Ni3Ag2Cl8 in C2/m
functional: r2SCAN+U shifted to the HSE06 gap
b-axis refractive index at 589 nm: 1.95
RI (λ = 589 nm, ⊥ ab plane): 1.97
refractive index along the a axis at 589 nm: 1.97

C3H9N9O2 in P2_1
functional: r2SCAN+rVV10 shifted to the HSE06 gap
index of refraction at 589 nm along a principal axis tilted 16° from a: 1.52
b-axis refractive index at 589 nm: 1.88
RI at 589 nm (19° from the c axis): 1.92